Ir in No. 225, shear plane (110), shear direction [001], remaining stresses zero by r2SCAN (remark: past the first instability in r2SCAN) => true shear stress (at 14% shear strain) 33.9 GPa, true shear stress (at 17.5% shear strain) 38.0 GPa, true shear stress (at 21% shear strain) 40.1 GPa, true shear stress (at 24.5% shear strain) 40.6 GPa, true shear stress (at 26.2% shear strain) 40.0 GPa, true shear stress (at 28% shear strain) 38.5 GPa
gaseous SiHBrI2, name: bromodiiodosilane by ωB97X-D3(BJ) => I-Si-I angle 110 degrees
atomic F adsorbed on fluorinated monoclinic HfO2(001), with 7.6 bridging F per nm², surface concentration 0.95E14 cm-2 by RPBE-D3//r²SCAN+rVV10 (remark: not checked against measurements; one of several forms of this termination; the surface is metastable, as it has a lower form) => adsorption energy (negative if bound) -2.04 eV, adsorption energy (against half a free F2 molecule) -1.07 eV
amorphous In-Ga-Zn oxide (In:Ga:Zn = 1:2:1), O atom (bonded to 2 In and 1 Ga; 2.86 Å from the defect) at an O vacancy holding two H (charge +2; as one H on metal and a hydroxyl; the missing O was bonded to 2 In, 1 Ga and 1 Zn; nearest metals Zn at 2.0 Å, Ga at 2.1 Å, In at 2.5 Å, In at 2.9 Å and Ga at 3.2 Å) by r2SCAN (remark: not checked against measurements; a learned potential made the glass; without the cell's charged background, about 0.2 eV higher per unit of positive charge; with the core hole its sign may differ) => initial-state O 1s binding-energy shift (relative to its element's mean in the defect-free film) -0.45 eV, initial-state O 1s binding-energy shift (relative to the same atom without the defect) 0.10 eV
CsCl-type RuAl(110) under a thin melt-quenched TiN layer, layer of 44 atoms per nm², mean of 2 samples, 101 Å² surface cell by r²SCAN + Boltzmann transport (remark: this method missed its lab check on pure metals; a learned potential made the layer; so thin a layer can crystallize, which makes the result depend on the cell) => diffuseness 1 - p of electron scattering (share of drift momentum lost, 0 if specular) 0.586, added resistivity times thickness per surface of a thick film (averaged over current directions) 6.39 μΩ cm nm, added resistivity times thickness per surface of a thick film (current along [001]) 2.89 μΩ cm nm, added resistivity times thickness per surface of a thick film (current along [1-10]) 9.89 μΩ cm nm
Si–N bond cleavage by HF together with H3O⁺ in the silicon nitride cluster model Si(NH2)2(OH)-NHSiH3 in aqueous solution, 3 further explicit waters, etchant at 1 mol/L, its parts already together, a second alternative to the lowest path found, associative path by PBE0-D3(BJ)/SMD//B3LYP-D4 (remark: this method missed its lab check; ωB97M-V's Si-N barriers are far below those from measured etch rates) => Gibbs energy barrier at 25 °C (largest rise from the reactants or any minimum reached first) 43.5 kJ/mol
gaseous SO(OH)2⁻, doublet, in loosely held pieces, anion of: sulfurous acid by ωB97X-D3(BJ) => Hirshfeld charge on the S atom 0.04 e, Hirshfeld spin population on the S atom 0.56
W solute at the coincidence interface between Ru(0001) and Ti(0001), one solute atom per 1.01 nm², with Ti strained 2.2% and 2.2% to fit a 16:13 surface-cell match at 13.9° rotation by PBEsol (remark: the same calculation in r2SCAN missed its lab check; an idealized interface, with no sites tried inside the Ti; the conductor would break within itself first) => Rice-Wang change in the work of separation per solute atom (negative if embrittling) (solute on the Ru fracture surface) -0.28 eV